With rev-vdW-DF2, we obtain for Sn<sub>2</sub>Pt<sub>2</sub>S<sub>4</sub>TeSe<sub>3</sub> [#8] (remark: doubtful: it includes the strain energy of another functional's geometry) a ΔH<sub>mix</sub> relative to SnPtS<sub>2</sub>Te<sub>2</sub> (P2/m) and SnPtS<sub>2</sub>Se<sub>2</sub> (P2/m) of 3.575 meV/atom.